| Formula | Space group | Method | Result |
|---|---|---|---|
| C8H20N10Ni | P21/c, #14 | r2SCAN+rVV10 | main component Vzz of the EFG tensor at Ni -14.4 ×10²¹ V/m²; asymmetry parameter of the electric field gradient at Ni 0.40; magnitude of the Ni quadrupole coupling constant 56.4 MHz; highest-frequency Ni NQR line 28.9 MHz |
| MgZr2Ir5B2 | P4/mbm, #127 | r²SCAN | interband contribution to ε2 at 0.5 eV 20; interband contribution to ε2 at 0.75 eV 24; interband contribution to ε2 at 1 eV 18; interband contribution to ε2 at 1.25 eV 16; interband contribution to ε2 at 1.5 eV 20; interband contribution to ε2 at 2 eV 25 |
| TaNiGe | P4/nmm, #129 | r²SCAN | 400–700 nm absorption cross section per volume of a sphere in water in the small-particle limit 12 μm²/μm³; 700–1350 nm absorption cross section per volume of a sphere in water in the small-particle limit 5.2 μm²/μm³ |
| MgTi2FeIr2Ga2 | P-4m2 | r²SCAN | formation energy -0.59 eV/atom |